Computed values

crystal & symmetry & system & theory & remark & result \\
\hline
MnNiS2 & R-3m & - & GGA-PBEsol & doubtful & electronic density of states near the Fermi level (within about 0.2 eV) 0.316 states/eV per atom; mean Fermi speed 4.029 10⁵ m/s; spin polarisation in the vicinity of the Fermi level 55.73 %; largest atomic spin magnetic moment 3.611 μB \\
rock-salt ZrN & Fm-3m & - & optB88-vdW & without LO-TO splitting & ω_max(Γ) 474 cm^-1 \\
tetragonal HfO9Pb3Ti2 & P4/mmm & - & GGA-PBEsol & doubtful: it includes the strain energy of another functional's geometry & formation enthalpy -2.38 eV/atom \\
trigonal Cd2Hg3MgSe6 & P3m1 & uniaxial strain ε = +2% along [1-100] & GGA-PBEsol & - & average Poisson strain -0.750 % \\